First-principles data

Calculations on CsCrTe2 (space group R3m, No. 160) with HSE06 yield a calculated band gap of 1.07 eV. With r2SCAN, we obtain for Hf2Rh5Sb (space group Pbam, No. 55) a mean Bader basin volume (Hf) of 12.1 Å³, a mean Bader basin volume (Rh) of 17.1 Å³ and a mean Bader basin volume (Sb) of 17.0 Å³. With r2SCAN+U, we obtain for MnAlSiO5 (space group Pnnm, No. 58) an energy above hull of 0.0 meV/atom and a density of 3.43 g/cm³. Calculations on LaCrOS2 (space group Pnma, No. 62) with r2SCAN yield a net magnetic moment of 0.60 μB/atom. Calculations on FrCuThTe3 (space group Cmcm, No. 63) with r2SCAN+rVV10 yield a formation energy of -1.16 eV/atom. Calculations on La5BiSb4 (space group R-3m, No. 166) with r2SCAN+rVV10 yield a calculated band gap of 0.00 eV. With r2SCAN+rVV10, we obtain for C6H2Br2ClF (space group P21/c, No. 14) an energy above hull of 244 meV/atom, a cohesive energy of 4.81 eV/atom and a density of 2.64 g/cm³. With r2SCAN, we obtain for LaPd8Pt4 (space group I4/mmm, No. 139) a colour CIELAB (L*) of 81, a colour CIELAB (a*) of 2, a colour CIELAB (b*) of 1 and a colour CIELAB (C*) of 3. Calculations on ordered CoIn0.2Ga0.8 (space group P4/mmm, No. 123) with r2SCAN yield a plasma frequency of 3.32 eV, a rms Fermi velocity of 4.44 ×10⁵ m/s, a resistivity times mean free path of 21.4 ×10⁻¹⁶ Ω m², a lowest plasma frequency of 2.96 eV, a highest plasma frequency of 3.49 eV and a resistivity times mean free path along best axis of 19.3 ×10⁻¹⁶ Ω m². Calculations on NbAu2 (space group P6/mmm, No. 191) with r2SCAN yield an interband ε2 (0.5 eV) of 8.7, an interband ε2 (0.75 eV) of 13, an interband ε2 (1 eV) of 24, an interband ε2 (1.25 eV) of 33, an interband ε2 (1.5 eV) of 43 and an interband ε2 (2 eV) of 38. With r2SCAN, we obtain for V2CoPt (space group P4/mmm, No. 123) a states at the Fermi level of 0.80 per eV per atom. With r2SCAN+U, we obtain for CuMnTeO6 (space group Pc) a net magnetic moment of 0.22 μB/atom. Calculations on Cd2PAt (space group I-42d, No. 122) with r2SCAN shifted to the HSE06 gap+SOC yield a refractive index at 589 nm (across c) of 2.99 and a refractive index at 589 nm (along c) of 2.97. Calculations on Ba2Ag3Zn4Sn (space group P-4m2, No. 115) with r2SCAN yield a wavelength (dip in reflectance) of 740 nm and a reflectance (dip in reflectance) of 64 %. With r2SCAN, we obtain for TiTa4W5 (space group P4/mmm) (remark: metallic, and in good metals electrons carry most of the heat) a bulk over shear modulus of 3.71, a longitudinal sound speed of 4.42 km/s, a transverse sound speed of 1.97 km/s, a mean sound speed of 2.22 km/s, a Debye temperature of 259 K and a minimum lattice thermal conductivity of 0.71 W/(m K). With r2SCAN shifted to the HSE06 gap+SOC, we obtain for RbBaPaO4 (space group I4mm, No. 107) an onset of direct absorption at 1 per μm of 5.19 eV, a calculated onset above band gap of 0.44 eV, an onset of direct absorption at 10 per μm of 6.07 eV, a direct absorption at 589 nm of 0.00 per μm and an efficiency of an ideal solar cell 0.5 μm thick by direct absorption of 0.0 %.